Within r²SCAN, substitutional Cl on the Se site (next to 1 Mg, 3 Pb and 2 Sn) in MgPb2SnSe4 (#2) (sublattice concentration 1/16) is found to have a ΔE_sub of 0.00 eV.